GGA-PBEsol predicts that monoclinic Pd6PbSb (C2/m) (C2/m configuration) has a density of states within about 0.4 eV of the Fermi level of 0.440 states/eV per atom and an energy relative to the P4/mmm order of -0.239 meV/atom.
rev-vdW-DF2 predicts that orthorhombic TaPtTe5 (Cmcm) ((010) biaxial strain, ε = -1.5%) has a density of states within about 0.4 eV of the Fermi level of 0.297 states/eV per atom, an energy relative to the unstrained cell of 5.959 meV/atom and a mean in-plane stress, positive in tension of -2.302 GPa.
r²SCAN gives orthorhombic PbCdSn2Te4 (Imma) a density of states within about 0.4 eV of the Fermi level of 0.180 states/eV per atom.
GGA-PBEsol gives La8Pt2Se2TeS3 (C2/m) a density of states within about 0.4 eV of the Fermi level of 0.657 states/eV per atom.
HSE predicts that PuAl3 (Pm-3m) has a density of states within about 0.4 eV of the Fermi level of 0.548 states/eV per atom and a largest spin moment on one atom of 5.067 μB.
SG4 predicts that monoclinic Mo6C5 (C2/m) has a density of states within about 0.4 eV of the Fermi level of 0.580 states/eV per atom.
SOGGA gives monoclinic CeWO4 (C2/c) a density of states within about 0.4 eV of the Fermi level of 1.439 states/eV per atom, a spin polarisation near the Fermi level of 44.31 % and a largest spin moment on one atom of 0.583 μB.
HSE predicts that monoclinic Ti4CoSe8 (C2/m) (lattice parameters set to Ti4CoS8 values) has a density of states within about 0.4 eV of the Fermi level of 0.362 states/eV per atom.